We ran DFT (PBEsol) on v<sub>Ba</sub>[0] (site 1 of 2) in triclinic Ba1 N3 W1 (space group P1, #1) (30 atoms per supercell) (remark: doubtful: the cell isn't fully relaxed) and found that its net spin moment of the cell is 0.004 μB and its largest spin moment on one atom is 0.174 μB.

We ran r2SCAN meta-GGA on v<sub>Co</sub>[0] in tetragonal Al3 Co1 Ir2 (space group P4/mmm, #123) (24-atom cell, chemical potentials of the pure elements) and found that its defect formation energy is 1.4 eV.

When LuSi2NbO8 (space group I-4) is calculated with HSE06 hybrid DFT, the theoretical widest gap near the Fermi level is 4.255 eV and the theoretical gap between filled and empty levels is 4.255 eV.

We ran r2SCAN meta-GGA on tetragonal Au1 K1 S1 Se1 (space group I4/m, #87) and found that its energy of formation is -0.7 eV/atom.

We ran AK13 on H<sub>i</sub>[0] in rhombohedral Cd2 S6 Te1 Zn5 (space group R3m, #160) (42 atoms per supercell) and found that its theoretical gap between filled and empty levels is 0.000 eV.

When trigonal Hf1 S6 Ta1 Zr1 (space group P312, #149) is calculated with r2SCAN+D3(BJ), the density of states within about 0.2 eV of the Fermi level is 0.397 states/eV per atom.

We ran r2SCAN meta-GGA on the (11-20) surface of Sn3Ge4C (space group P3m1) (4.0 Å film) and found that its work function is 4.5 eV.

We ran HSE06 hybrid DFT on the (11-20) surface of Pb3SnS3Se (space group R3m) (10.4 Å film) (remark: doubtful: the cell's symmetry or starting geometry may have kept it from a lower structure) and found that its theoretical smallest direct gap is 1.322 eV.

When monoclinic Fe1 Ir2(1 0 0) (space group C2/m, #12) (slab thickness = 9.3 Å) is calculated with HSE06 hybrid DFT (remark: not the ground state), the density of states within about 0.2 eV of the Fermi level is 0.500 states/eV per atom, the spin polarisation near the Fermi level is -15.11 % and the largest spin moment on one atom is 3.607 μB.

We ran r2SCAN+D3(BJ) on orthorhombic Bi1 F1 S1 (space group Pnma, #62) and found that its theoretical band gap is 2.2 eV.

When hexagonal Au1 Cu1 Ga2 O4 (space group P-6m2, #187) is calculated with HISS+SOC, the theoretical smallest direct gap is 2.905 eV and the hole mass (harmonic mean over directions) is 0.381 m_e.

When v<sub>I</sub>[0] in matlockite-type BaFI (space group P4/nmm, #129) (24 atoms per supercell) is calculated with HSE06@PBE, the theoretical widest gap near the Fermi level is 3.610 eV, the theoretical gap between filled and empty levels is 0.748 eV and the largest spin moment on one atom is 0.014 μB.

When tetragonal ordered Ta<sub>0.5</sub>Nb<sub>2.5</sub>W (space group I4/mmm, #139) is calculated with WC, the density of states within about 0.2 eV of the Fermi level is 1.086 states/eV per atom.

We ran DFT-LDA on a two-dimensional (2D) nanosheet of ordered InTe<sub>0.5</sub>Se<sub>0.5</sub> (remark: doubtful) and found that its electron affinity is 4.9 eV.

We ran rev-vdW-DF2 on hexagonal Mo3 Se6 Ta1 Te2 (space group P-6m2, #187) and found that its density of states within about 0.4 eV of the Fermi level is 0.275 states/eV per atom.

When tetragonal ordered CaMg<sub>0.5</sub>Zn<sub>0.5</sub>Bi<sub>2</sub> (space group I-4m2, #119) is calculated with WC (remark: doubtful), the density of states within about 0.4 eV of the Fermi level is 0.182 states/eV per atom.

We ran HSE06 hybrid DFT on orthorhombic Al3 As1 B1 P3 (space group Pmm2, #25) and found that its lattice constant a is 3.696 Å, its lattice constant b is 3.708 Å, its lattice constant c is 21.75 Å, its density is 2.893 g/cm³, its mean distance to the nearest neighbour is 2.268 Å and its shortest distance between two atoms is 2.128 Å.

We ran PBEsol+SOC on a slab model of the (10-10) surface of Al1 La2 Pd6 (≈10-Å-thick layer, indices in the ordered crystal's lattice basis) and found that its work function is 3.4 eV.

When undoped Ca2Sb2O7 (Imma) is measured, the band gap is 3.6 eV (powder). When a neutral Ca vacancy in Ca2Sb2O7 (space group Fd-3m) (44-atom cell) is calculated with HSE06 hybrid DFT, the theoretical widest gap near the Fermi level is 2.129 eV, the theoretical gap between filled and empty levels is 2.129 eV, the net spin moment of the cell is 2 μB and the largest spin moment on one atom is 0.888 μB.

When rhombohedral ordered Mg<sub>0.25</sub>Cd<sub>0.5</sub>Zn<sub>0.25</sub>S (space group R3m, #160) is calculated with GAM, the theoretical band gap is 1.9 eV.

When rhombohedral Cd1 Pb2 Se4 Sn1(11-20) (space group R3m, #160) (slab thickness = 8.4 Å) is calculated with HSE06 hybrid DFT, the theoretical smallest direct gap is 1.684 eV.

We ran HSEsol on Bi<sub>Ge</sub> in tetragonal As1 Ge2 Ni9 (space group P4/mmm, #123) (1 out of 8) (remark: doubtful: the average over energy may be far from the value at the Fermi level itself, and can even change the other way) and found that its density of states within about 0.4 eV of the Fermi level is 0.328 states/eV per atom.

When orthorhombic Fe2 Pt5 Rh2(0 0 1) (space group Fmmm, #69) (slab thickness = 11.5 Å) is calculated with r2SCAN meta-GGA, the surface energy is 2.2 J/m2.

We ran PET-OMAD-S+D3(BJ) (machine-learned potential) on tetragonal Be4 Cd1 Te5 (space group I-4m2, #119) and found that its energy of formation is -0.3 eV/atom.

We ran rev-vdW-DF2+U on ZnTa2N4 (space group Fd-3m) and found that its theoretical widest gap near the Fermi level is 0.326 eV and its theoretical gap between filled and empty levels is 0.326 eV.

We ran HSE06 hybrid DFT on InGa4AsSb4 (space group Cm) (remark: doubtful) and found that its theoretical widest gap near the Fermi level is 0.466 eV.

We ran DFT (PBEsol) on v<sub>Ga</sub>[0] (site 2 of 2) in tetragonal ordered In<sub>0.4</sub>Ga<sub>0.6</sub>P (space group I-4m2, #119) (30 atoms per supercell) (remark: doubtful) and found that its net spin moment of the cell is 0.286 μB and its largest spin moment on one atom is 0.035 μB.

When monoclinic ordered Cd<sub>0.1</sub>Hg<sub>0.1</sub>Zn<sub>0.8</sub>Se<sub>0.6</sub>Te<sub>0.4</sub> (space group C2, #5) is calculated with HSE06 hybrid DFT, the energy of formation is -0.7 eV/atom.

When the (010) surface of Ag2HgSiS3Te (space group Cm) (11.9 Å film) is calculated with HSEsol, the ionization energy is 6.3 eV.

We ran r2SCAN meta-GGA on tetragonal Hf1 Ir2 Sc1 (space group P4/mmm, #123) and found that its density of states within about 0.2 eV of the Fermi level is 0.432 states/eV per atom and its mean Fermi velocity is 5.504 10⁵ m/s.

When rhombohedral Co4 Ir3(11-20) (space group R3m, #160) (slab thickness = 6.6 Å) is calculated with r2SCAN meta-GGA, the net moment is 1.3 μB/atom.

We ran r2SCAN meta-GGA on hexagonal In5 Pt1 Y3(10-10) (space group P-62m, #189) (slab thickness = 12.8 Å) and found that its work function is 3.7 eV.